* rutile TiO2 STGB with boundary plane (302) and tilt axis [010]: DFT (r2SCAN) (remark: may depend on the cell's size; a lower structure may exist; the boundary is a wide layer) largest interstitial void radius, measured to the nearest nucleus 2.30 Å
* amorphous In-Ga-Zn oxide (In:Ga:Zn = 1:3:6), O atom (bonded to 4 Zn at 1.90 to 1.98 Å), defect-free, quenched sample 2: LAK on r²SCAN geometries (remark: such values missed their lab check; a learned potential made the glass) C_Q(¹⁷O) 1.86 MHz
* the aqueous reaction Br2 + InCl2(NH2)(H2O) → NH2Br + InBrCl2(H2O), undissociated molecules at 1 mol/L in pure water, no explicit solvent: r²SCAN-D4/SMD//B3LYP-D4 (remark: checked against only a few measurements) ΔG at 25 °C -5.4 kJ/mol
* rutile cell of 8 TiO2 formula units in which 1 N and 1 F occupy O sites, lowest in energy of the arrangements tried, relaxed to σij = 0, Cm space group: r²SCAN+rVV10 (remark: not checked against measurements) mean Ti–X distance (X = bonded atom) 1.951 Å, minimum bond length around Ti 1.805 Å, effective CN of Ti atoms 5.8, largest deviation of Ti from its ideal lattice site 0.18 Å, largest deviation of O from its ideal lattice site 0.04 Å, largest deviation of N from its ideal lattice site 0.01 Å
* c-silicon, C_{Si}–V_{Si}, lowest-energy configuration for each charge state: hybrid DFT (HSE06) lowest principal value of the force dipole tensor at defect charge q = +1, Fermi level at the top of the valence band (positive when it dilates the crystal) -21.8 eV, elastic dipole P_mid (intermediate eigenvalue, positive for outward expansion of the crystal), charge +1, EF = VBM -21.8 eV, largest eigenvalue of the defect force-dipole tensor at charge +1, with the Fermi level at the valence band edge (positive when the defect expands the lattice) -0.2 eV
* 3C-silicon carbide (F-43m, #216), Ga_{Si} defect, q = -1, n_def = 1 × 10²⁰ cm⁻³, no scattering by free carriers: HSE06 (partly with r²SCAN force constants) + T-matrix and Boltzmann transport (remark: the same calculation in r2SCAN missed its lab check on dopants that give free carriers; the defect's scattering is probably a little low; may not be converged in the phonon mesh) relative reduction in κph (300 K) 52 %, Δ(1/κ) at 300 K 2.0 m K/kW
* the fourth transition state in the aqueous cleavage of the Si-N bond of Si(NH2)2F-NH2 (a cluster model of silicon nitride) by F⁻, 3 further explicit waters, etchant at 1 mol/L, associative path; at this point: Si-N breaks: B3LYP-D4/C-PCM Si–N(leaving group) distance 2.904 Å, magnitude of the unstable-mode frequency 85 cm-1
* a-InZnO (In:Zn = 1:1), O atom (bonded to 1 In and 2 Zn; to 1 In and 3 Zn without the defect; 2.86 Å from the defect) at interstitial H (charge -1; as a hydroxyl; nearest metals In at 2.6 Å, In at 2.6 Å, Zn at 2.7 Å, In at 2.7 Å and Zn at 2.7 Å): DFT (r2SCAN) (remark: such values missed their lab check; a learned potential made the glass; the structure isn't a minimum in HSE06; it may ionize in a larger cell; metals trap two of the electrons, and in HSE06 such forms are almost never as stable as charge +1; includes a lasting rearrangement of the glass) C_Q(¹⁷O) 3.70 MHz, EFG asymmetry parameter η 0.46
* c-[CCCH(O)CHCHCH]* + O* → c-[CCCCH(O)CHCH]* + OH* on Mo(321): optB88-vdW//rev-vdW-DF2 (remark: the same calculation in rev-vdW-DF2 missed its lab check) activation energy relative to the separately adsorbed reactants 1.96 eV
* vacancy-compensated Cd-doped Pca2₁ ZrO2, Cd on 6.25% of cation sites and vacancies on 3.12% of O sites, stress-free, one SQS (Zr30Cd2O62), homogeneous switching, polar layers become spacers and spacers become polar: r²SCAN+rVV10 mean displacement of the anion sublattice relative to the cation sublattice 0.532 Å, Z* of an anion averaged over its travel -1.98 e
* bare TiN(100), reaction RuO4 → RuO3* + O* at a full inhibitor layer of isopropanol (bound by iPrOH → C3H7O* + ½ H2; 5.0 per nm²), less one molecule per cell,, 1.78 nm² cell: rev-vdW-DF2//r²SCAN+rVV10 (remark: not checked against measurements; from a constrained structure, not a true saddle; its electronic state is in doubt) ETS − E(separated reactants) -6.65 eV, ΔETS = ETS(with inhibitor) − ETS(without inhibitor), best site on each surface -1.03 eV
* N_O defect near the interface between amorphous Al2O3 and the amorphous InGaZnO4 beneath it, d_int = 2.7 Å (in a-InGaZnO4, from interface #2): DFT (r2SCAN) (remark: one site in one model; the glass itself may hold the carrier; includes a wider rearrangement of the stack; the same calculation in HSE06 missed its lab check) thermodynamic transition level ε(+2/-1) relative to the valence band maximum of amorphous InGaZnO4 1.09 eV
* gas-phase dissociative electron attachment e⁻ + Et2S → CH3CH2SCH2 + CH3⁻, parent molecule: diethyl sulfide: r²SCAN-D4//ωB97X-D3(BJ) (remark: not checked against measurements) thermochemical threshold at 0 K 3.20 eV
* β-silicon nitride, Ge_{Si} defect: hybrid DFT (HSE06) (remark: the host's gap may be too narrow) (0/2-) transition level above the valence band 4.74 eV, (0/2-) transition level below the conduction band 1.03 eV
* zinc-blende indium phosphide (F-43m, #216), vacancy-assisted diffusion of substitutional gallium on indium sites, path: the lowest for long-range travel, charge -3: DFT (r2SCAN) diffusion energy barrier 2.26 eV
* gas-phase reaction SeMe(SiMe3) → SeMe + SiMe3: PBE0-D3(BJ) bond strength as the dissociation enthalpy at T = 298 K 321.9 kJ/mol, ΔS_rxn at 298 K and 1 bar 160 J/(mol K)